Computed values

With PET-OMat-S (machine-learned potential), we obtain for CaFe₂SiP (space group I4mm) an isotropic shear modulus μ (Hill approximation) of 80.29 GPa, a VRH Young's modulus of 189.7 GPa, an elastic modulus C11 of 233.1 GPa, an elastic modulus C12 of 55.45 GPa, an elastic modulus C13 of 51.53 GPa and an elastic modulus C33 of 137.5 GPa.

Calculations on neutral Pd_Te in Cs₂PdSeTe (space group Imm2) (supercell size: 35 atoms) with PBEsol yield a theoretical largest gap near EF of 0.822 eV and a theoretical highest occupied to lowest unoccupied eigenvalue gap of 0.822 eV.

With PBEsol, we obtain for neutral V_Sr in Sr₄YSe₅ (space group I4/m) (30-atom host supercell, chemical potentials taken from the elemental phases) a formation energy E_f of 2.19 eV.

With PBEsol, we obtain for a (010) slab of Ti₂Nb₂In (thickness: approx. 11 Å, indexing: ordered cell, substitution: Ga for outermost In) a work function of 4.20 eV.

Calculations on In₄AlAs₄Sb (space group Cm) with HSE06 yield a theoretical bandgap energy of 0.51 eV.

With HSE06+D3(BJ), we obtain for In_Hf (site 2 of 4) in Hf₄SnS₃Se₇ (space group P3m1) (substitution level 1/12) (remark: doubtful: a missing or small moment may come from starting with too little spin, or none) a theoretical largest gap near EF of 1.004 eV, a theoretical highest occupied to lowest unoccupied eigenvalue gap of 0.000 eV, a total spin magnetic moment of the cell of 0.002 Bohr magnetons and a maximum local spin moment of 0.002 Bohr magnetons.

Calculations on the (110) face of KNa₂Sb (space group Fm-3m) (8.2 Å slab) with r2SCAN yield an E_surf of 0.44 J/m².

Calculations on the (100) face of Na₄LiI₅ (space group Immm) (8.9 Å slab) with HSE06 yield a mean NN distance of 2.972 Å, a distance between the top and bottom atomic planes of the slab of 7.070 Å and a shortest interatomic distance of 2.708 Å.

Calculations on neutral V_Ba (site 2 of 2) in Ba₃Ti₂PbO₉ (space group P-3m1) (30-atom host supercell, chemical potentials taken from the elemental phases) with r2SCAN+rVV10 yield a formation energy E_f of 10.17 eV.

Calculations on a two-dimensional crystal of Na₂H₆PtO₆ (space group P-3) (2 ML) with TASK yield an ionization potential (IP) of 4.75 eV.

With HISS, we obtain for Fe8Pt (space group I4/mmm) a theoretical bandgap energy of 0.00 eV.

With r2SCAN+D3(BJ), we obtain for Ni₅AsTe₂ (space group Fmmm) a cell volume per atom of 15.9 A^3/atom.

With r2SCAN, we obtain for a neutral Sb vacancy (next to 2 Ba, 3 Ga and 1 Sn) in BaGaSnSb3 (space group P21/m) (24-atom cell) an average DOS within approximately ±0.4 eV of the Fermi level of 0.333 states/eV per atom.

With SevenNet-l3i5 (machine-learned potential), we obtain for neutral V_S (next to 2 La and 4 Y) in La₃Y₅S₈ (space group R-3m) (32-atom host supercell, chemical potentials taken from the elemental phases) a formation energy E_f of 4.33 eV.

Calculations on Sr substituting for La (3-fold site) in La7Pt2Te2 (space group Imm2) (1 in 21) with PBEsol yield an average DOS within approximately ±0.4 eV of the Fermi level of 1.080 states/eV per atom.

With PET-OMat-S+D3(BJ) (machine-learned potential), we obtain for Hf₂ZrS₄Se₂ (space group Cm) (remark: without LO-TO splitting) an ω_max(Γ) of 320 cm-1.

With PBEsol, we obtain for the (100) surface of LaPtPdAl2 (space group P4/nmm) (4.4 Å film) (remark: doubtful) an average DOS within approximately ±0.2 eV of the Fermi level of 0.567 states/eV per atom.

With LDA, we obtain for Sb_S (site 2 of 3) in Ge₈S₃Se₅ (space group Pm) (substitution level 1/6) (remark: doubtful: it includes the strain energy of another functional's geometry) an energy of substitution of 1.28 eV.

Calculations on Bi_Si in D88 pentatitanium trisilicide (substitution level 1/18) with r2SCAN yield an energy of substitution of 2.19 eV.

With PBEsol, we obtain for the (10-10) face of La₄In₃ (space group R-3) (8.4 Å slab) a work function of 3.20 eV.

With SevenNet-l3i5 (machine-learned potential), we obtain for K₂MgGeS₄ (space group I-42m) (remark: without LO-TO splitting) an ω_max(Γ) of 374 cm-1.

With HSE06, we obtain for the (111) face of Ba₂Sr₆Au (space group Fm-3m) (7.0 Å slab) (remark: doubtful: it includes the strain energy of another functional's geometry) an E_surf of 0.30 J/m².

With HSE06, we obtain for Sr₂MnCu₃As₄ (space group P-4m2) (remark: not the ground state) an incompressibility of 72 GPa.

Calculations on Sr₂NiCuP₂ (space group P-6m2) with PBEsol (remark: without LO-TO splitting) yield an ω_max(Γ) of 318 cm-1.